First-principles data

ε-Bi2O3 (space group Pccn), +1.5% biaxial strain in the (100) plane | HSE06 | calculated direct band gap 3.285 eV | strain-induced change in total energy 2.143 meV/atom | avg. in-plane stress (+ = tension) 1.152 GPa; vs observed: unstrained Bi2O3 (β, tetragonal, P-421c): band gap 2.58 eV
ZnIn2SnN4 (space group No. 82) | SCAN0 | calculated direct band gap 1.584 eV